Computed values

Q: What does r²SCAN give for cubic Ba2FeRhO6 (space group #225)?
A: The site-averaged Fe spin moment (incl. induced contributions) is 6.98 μ_B.

Q: What does r²SCAN give for monoclinic MnScInTe3 (space group #11)?
A: The site-averaged Mn spin moment (incl. induced contributions) is 4.8 μ_B.

Task: estimate the r²SCAN result for rhombohedral NaTcF6 (space group #148).
Answer: site-averaged Tc spin moment (incl. induced contributions) 2 μ_B

Q: What does r²SCAN give for Zr2MnAl3 (space group P63/mmc)?
A: The site-averaged Mn spin moment (incl. induced contributions) is 3.24 μ_B.

Q: What does r²SCAN give for Cu2FeBr6 (space group C2/c)?
A: The site-averaged Fe spin moment (incl. induced contributions) is 3.99 μ_B.

Q: What does r²SCAN+U give for orthorhombic Rb2MoF7 (space group #31)?
A: The site-averaged Mo spin moment (incl. induced contributions) is 1 μ_B.

Task: estimate the r²SCAN result for orthorhombic (O2)RuF5 (space group #71).
Answer: site-averaged Ru spin moment (incl. induced contributions) 1.26 μ_B

Task: estimate the r²SCAN result for BaAg(SO4)2 (space group C2/m).
Answer: site-averaged Ag spin moment (incl. induced contributions) 1 μ_B

Q: What does r²SCAN give for tetragonal Sr2CoScAsO3 (space group #129)?
A: The site-averaged Co spin moment (incl. induced contributions) is 0.61 μ_B.

Q: What does r²SCAN give for Mg2GaCr3S8 (space group R-3m)?
A: The site-averaged Cr spin moment (incl. induced contributions) is 3 μ_B.

Task: estimate the r²SCAN result for tetragonal Sc4HfAu5 (space group #123).
Answer: site-averaged Hf spin moment (incl. induced contributions) 0.70 μ_B

Q: What does r²SCAN+U+rVV10 give for monoclinic KLiFeCl5 (space group #15)?
A: The site-averaged Fe spin moment (incl. induced contributions) is 5 μ_B.

Task: estimate the r²SCAN+U result for monoclinic ZnMoF5 (space group #15).
Answer: site-averaged Mo spin moment (incl. induced contributions) 3 μ_B

Q: What does r²SCAN+U give for monoclinic Li4MnTaO6 (space group #5)?
A: The site-averaged Mn spin moment (incl. induced contributions) is 4 μ_B.

Q: What does r²SCAN+rVV10 give for triclinic C16H12Cl2CoN8 (space group #2)?
A: The site-averaged Co spin moment (incl. induced contributions) is 3 μ_B.

Q: What does r²SCAN+U give for ZrVO4 (space group P2/c)?
A: The site-averaged V spin moment (incl. induced contributions) is 1 μ_B.